Calculated properties

formula & symmetry & system & functional & remark & result \\
\hline
Sr6Te3SeS2 & C2/m & (010) surface, ending in Sr2TeS over Sr2TeSe, from the bulk band edges & hybrid DFT (HSE06) & - & ionization potential 4.66 eV \\
corundum alumina & - & vacancy-mediated Cl diffusion on the O sublattice, +3 charge state & DFT (r2SCAN) & - & energy barrier for three-dimensional migration 2.20 eV; maximum saddle-point energy of jumps in which the solute moves 1.13 eV \\
CuNiCr4Se8 & F-43m & (110) surface, ending in half a plane of Cr2Se4 over CuNiCr2Se4 & DFT (r2SCAN) & - & local magnetic moment of the topmost Cr atoms 2.76 μ_B; local magnetic moment of the topmost Ni atoms 1.35 μ_B \\
monoclinic YAgSn$_{2}$Se$_{4}$ & No. 10 & (100) face, top layer half a plane of YSn, then 2 Se, from the bulk band edges & r2SCAN+rVV10 & - & electron affinity 3.49 eV \\
orthorhombic Cd$_{2}$GeP$_{4}$ & No. 62 & H interstitial defect (H$_{\mathrm{i}}$), in the growth that favours it most & r2SCAN with HSE06 band edges & - & E$_{form}$ at the VBM (q = +1) 0.70 eV; E$_{form}$ at the VBM (q = 0) 1.89 eV; E$_{form}$ at the VBM (q = -1) 2.65 eV \\
monoclinic CaAgScS$_{3}$ & No. 11 & substitutional Mg on the Sc site (Mg$_{\mathrm{Sc}}$), in the growth that favours it most & r2SCAN with HSE06 band edges & further charges may be stable & defect formation energy E^f for a mid-gap Fermi level -0.30 eV \\
tetragonal SrMnSb$_{2}$ & No. 129 & (001) face, top layer half a plane of Sb, then Sr & r2SCAN+rVV10 & - & workfunction 4.69 eV \\
Ba3Al3As5 & R-3c & self-trapped electron & r2SCAN+rVV10 & no self-trapped carrier was found & self-trapping energy 0.00 eV \\
monoclinic Ba$_{2}$ZnSi$_{2}$O$_{7}$ & No. 15 & (010) face, top layer 2 Ba, then 2 O & DFT (r2SCAN) & - & displacement of surface barium atoms away from the middle of the slab -0.36 Å \\
tetragonal BaSrAg$_{2}$Te$_{2}$F$_{2}$ & No. 99 & Sr-on-Ba antisite defect (Sr$_{\mathrm{Ba}}$), in the growth that favours it most & r2SCAN with HSE06 band edges & Its formation energy is below zero at every Fermi level, so either the crystal takes up this defect in bulk, or a competing phase that would limit it isn't listed & E$_{form}$ at the VBM (q = 0) -0.17 eV; E$_{form}$ at the VBM (q = -1) 2.54 eV; E$_{form}$ at the VBM (q = -2) 4.86 eV \\
triclinic Ho$_{2}$Cu(SO$_{4}$)$_{2}$(TeO$_{3}$)$_{2}$ & No. 2 & (010) face, top layer O, then O and Te, from the bulk band edges & DFT (r2SCAN) & 4f levels left out & electron affinity 5.18 eV \\
MgGa2SiAs4 & I-42m & V on Mg's site & hybrid DFT (HSE06) & - & (+1/0) donor level above the valence band 0.76 eV; (+1/0) donor level below the conduction band 0.79 eV \\